Simulation summary

r²SCAN+U predicts that a neutral Y monovacancy in BaMn2O5Y (space group P4/mmm) (Y-rich growth conditions) has an energy of formation of 8.3 eV. r²SCAN with HSE06 band edges gives P-site O in Ge3Na2P3 (space group C2/m) (4i, frac. coords. 0.25 0 0.8, growth conditions minimizing the defect's E_form) a charge-state +1 formation energy (EF at the VB maximum) of 1.63 eV and a charge-state -1 formation energy (EF at the VB maximum) of 3.76 eV.